| crystal | case | functional | remark | result |
|---|---|---|---|---|
| Cl/Si(001)-(2×1) | band of the symmetric Si-Cl stretch of Cl bonded to Si (mixed with the Ge-Si stretch of Si bonded to three Cl and Ge; skeletal bend at Si bonded to three Cl and Ge; one mode per cell) at the reacting site after the step SiCl2(g) + Cl* → SiCl3* (at a surface Ge atom next to Si), 2.4 nm² cell | r2SCAN+rVV10 | not checked against measurements; this method's intensities are noisy on Si and Ge, and weak ones by twofold or more; the product may have lower forms | infrared band strength per cell for out-of-plane polarisation 19 km/mol |
| SiO2(101) (α-cristobalite, 4.9 single silanols/nm²) | band of the symmetric N-C stretch of CH3 bonded to N (mixed with the rock of CH3 bonded to N; 2 modes per cell) at the reacting site before the step O-Hf(C5H5)(NMe2)2* → O-HfH(C5H5)(NMe2)* + MeN=CH2 (earlier: HfCp(NMe2)3 binds at O-H and loses NMe2 as HNMe2), 1.6 nm² cell | PBEsol | not checked against measurements; rough, from few k-points | infrared band strength per cell, summed over the two in-plane axes 100 km/mol |